Computed values

Zn$_2$STe in R3m, rhombohedral, biaxially strained by +1% in the (10-10) plane | PBEsol | energy relative to the unstrained cell: 1.139 meV/atom | mean in-plane stress, positive in tension: 1.090 GPa
InAu$_2$Al in P4/mmm, tetragonal | SCAN+rVV10 | volume: 17.8 Å³ per atom
BeAg2GeS4 in I-4, no. 82, +2.25% shear strain between [110] and [001] | r2SCAN0+SOC | calculated smallest direct gap: 3.621 eV
MgPb$_2$SnTe$_2$S$_2$ in P2/m, monoclinic | PBEsol | bulk modulus: 52 GPa
Be$_2$ZnAs$_2$ in P3m1, trigonal | PET-OMat-S (machine-learned potential) | volume: 17.8 Å³ per atom
Ga$_2$In$_2$BN$_5$ in Imm2, orthorhombic | DD-RSH-CAM | calculated smallest direct gap: 2.074 eV
ZrTiTe$_4$ in C2/m, monoclinic, P = 2 GPa | LDA (VWN) | calculated band gap: 0.00 eV
Ba2Sr2AsSe2I in P2/m | PET-OMat-S+D3(BJ) (machine-learned potential) | bulk modulus: 35 GPa
LaAu2Sn2 in P21/m | TPSS (remark: doubtful: it includes the strain energy of another functional's geometry) | formation energy: -0.64 eV per atom
BaMnWO$_6$ in P312, trigonal | CHGNet 0.3.0 (machine-learned potential) | lowest optical phonon at the zone centre (negative if imaginary): 71.58 cm⁻¹
Al$_5$P$_3$As$_2$ in I-4m2, tetragonal | r2SCAN+rVV10 | calculated band gap: 1.74 eV
full-Heusler MnRh$_2$Ti | r2SCAN | volume: 14.3 Å³ per atom